First-principles data

compound, symmetry, case, method, average Ni 2p3/2 screening shift [eV]
HfTaNiP, #11, -, r2SCAN, -0.13
LaNi2Bi2, #129, element: Ni, r2SCAN, -0.06